DFT results

We ran r²SCAN on CsPbBi (No. 62) and found that its density is 5.97 g/cm³, its energy above competing phases is 50 meV/atom and its cohesive energy is 2.30 eV/atom.
We ran r2SCAN+rVV10 on GaHfSbO6 (P-31c) and found that its density is 6.78 g/cm³, its energy above competing phases is 311 meV/atom and its cohesive energy is 5.51 eV/atom.
When La$_{2}$AlWN$_{5}$ (No. 9) is calculated with r²SCAN, the density is 6.82 g/cm³, the energy above competing phases is 158 meV/atom and the cohesive energy is 6.12 eV/atom.
We ran r2SCAN+rVV10 on NiCo$_{3}$S$_{4}$ (No. 8) and found that its density is 5.30 g/cm³, its energy above competing phases is 58 meV/atom, its cohesive energy is 4.47 eV/atom and its states at Fermi level is 0.33 per eV per atom.
When LaMnAlO4 (I4mm) is calculated with r2SCAN+U, the density is 5.75 g/cm³ and the energy above competing phases is 165 meV/atom.
When YInMo3O8 (R-3m) is calculated with r2SCAN+rVV10, the density is 5.85 g/cm³ and the cohesive energy is 6.00 eV/atom.
When Ti$_{7}$B$_{10}$C$_{2}$ (No. 71) is calculated with r²SCAN, the density is 4.72 g/cm³, the energy above competing phases is 105 meV/atom, the cohesive energy is 6.77 eV/atom and the states at Fermi level is 0.17 per eV per atom.
We ran r²SCAN on LaSc2N3 (C2/m) and found that its density is 5.56 g/cm³ and its cohesive energy is 6.28 eV/atom.
We ran r2SCAN+rVV10 on AgGa2As (P4/mmm) and found that its density is 7.36 g/cm³, its energy above competing phases is 321 meV/atom, its cohesive energy is 2.98 eV/atom and its states at Fermi level is 0.37 per eV per atom.
We ran r²SCAN on LaMnFeCrN4 (P1) (no spin) and found that its density is 6.36 g/cm³, its cohesive energy is 4.75 eV/atom and its states at Fermi level is 0.726 per eV per atom.
We ran r2SCAN+rVV10 on RuInAs$_{2}$ (No. 31) and found that its density is 8.00 g/cm³, its energy above competing phases is 71 meV/atom, its cohesive energy is 4.19 eV/atom and its states at Fermi level is 0.15 per eV per atom.
We ran r²SCAN on PtGaAlO5 (P-1) and found that its density is 7.74 g/cm³, its energy above competing phases is 24 meV/atom and its cohesive energy is 5.19 eV/atom.
We ran r2SCAN+rVV10 on Bi$_{2}$SiS$_{5}$ (No. 14) and found that its density is 5.15 g/cm³, its energy above competing phases is 51 meV/atom and its cohesive energy is 3.68 eV/atom.
When RuB$_{3}$ (No. 139) is calculated with r²SCAN, the density is 6.32 g/cm³, the energy above competing phases is 312 meV/atom, the cohesive energy is 6.14 eV/atom and the states at Fermi level is 0.17 per eV per atom.
When Ta$_{3}$V (No. 25) is calculated with r²SCAN, the density is 14.35 g/cm³, the energy above competing phases is 33 meV/atom, the cohesive energy is 7.16 eV/atom and the states at Fermi level is 0.72 per eV per atom.
We ran r2SCAN+U on Cr(BF$_{4}$)F$_{2}$ (No. 160) and found that its density is 2.65 g/cm³ and its energy above competing phases is 86 meV/atom.
We ran r²SCAN on BeAlBO4 (Pnma, #62) and found that its density is 3.62 g/cm³, its energy above competing phases is 92 meV/atom and its cohesive energy is 6.42 eV/atom.
When MnFeSc2O6 (P321) is calculated with r2SCAN+U, the density is 4.45 g/cm³.
We ran r2SCAN+rVV10 on CaLuAgTe$_{3}$ (No. 160) and found that its density is 6.32 g/cm³, its energy above competing phases is 44 meV/atom and its cohesive energy is 4.18 eV/atom.
We ran r2SCAN+rVV10 on CuNiGa$_{2}$S$_{4}$ (No. 7) and found that its density is 4.38 g/cm³, its energy above competing phases is 134 meV/atom, its cohesive energy is 3.99 eV/atom and its states at Fermi level is 0.03 per eV per atom.
We ran r²SCAN on YPdPt$_{6}$Al$_{4}$ (No. 119) and found that its density is 13.31 g/cm³, its energy above competing phases is 56 meV/atom, its cohesive energy is 5.79 eV/atom and its states at Fermi level is 0.29 per eV per atom.
When VB$_{2}$O$_{4}$ (No. 4) is calculated with r2SCAN+U, the density is 3.90 g/cm³ and the energy above competing phases is 65 meV/atom.
We ran r2SCAN+rVV10 on V3AlBi (Pm, #6) and found that its density is 7.29 g/cm³, its energy above competing phases is 75 meV/atom, its cohesive energy is 4.36 eV/atom and its states at Fermi level is 0.23 per eV per atom.
We ran r²SCAN on LiTiFeGa (No. 216) and found that its density is 5.49 g/cm³, its energy above competing phases is 155 meV/atom, its cohesive energy is 3.63 eV/atom and its states at Fermi level is 0.53 per eV per atom.
When Y$_{3}$FeO$_{6}$ (No. 36) is calculated with r2SCAN+U, the density is 5.22 g/cm³ and the energy above competing phases is 16 meV/atom.
We ran r²SCAN on Y2Pt3Si (P21/m) and found that its density is 11.39 g/cm³, its energy above competing phases is 50 meV/atom, its cohesive energy is 6.24 eV/atom and its states at Fermi level is 0.40 per eV per atom.
We ran r²SCAN on Fe3Co2Be (P4/mmm) and found that its density is 7.48 g/cm³, its energy above competing phases is 83 meV/atom, its cohesive energy is 4.67 eV/atom and its states at Fermi level is 0.45 per eV per atom.
When Y$_{2}$Mg$_{3}$P$_{4}$ (No. 10) is calculated with r2SCAN+rVV10, the density is 3.28 g/cm³, the energy above competing phases is 56 meV/atom and the cohesive energy is 4.38 eV/atom.
We ran r²SCAN on Ba$_{2}$Mn$_{2}$O$_{5}$ (No. 40) and found that its density is 5.91 g/cm³, its energy above competing phases is -21 meV/atom and its cohesive energy is 5.34 eV/atom.
We ran r²SCAN on Zn2GeN2 (I41/amd) and found that its density is 5.95 g/cm³, its energy above competing phases is 274 meV/atom, its cohesive energy is 3.27 eV/atom and its states at Fermi level is 0.12 per eV per atom.
We ran r2SCAN+rVV10 on RhTiS$_{3}$ (No. 1) and found that its density is 4.87 g/cm³, its energy above competing phases is 28 meV/atom, its cohesive energy is 5.13 eV/atom and its states at Fermi level is 0.42 per eV per atom.
When FeGa$_{2}$Sn (No. 8) is calculated with r²SCAN, the density is 6.33 g/cm³, the energy above competing phases is 82 meV/atom, the cohesive energy is 3.40 eV/atom and the states at Fermi level is 0.24 per eV per atom.